Calculated properties

| formula | space group | case | method | result |
|---|---|---|---|---|
| LiCrSe2 | P-3m1 | (10-10) surface, 9.5 Å film | DFT (PBEsol) | E_surf 0.74 J/m² |
| Nb2Si | I4/mcm, No. 140 | (100) face, d_slab = 6.1 Å | HSE06 hybrid DFT | DOS near EF (about ±0.2 eV) 0.829 states/eV per atom |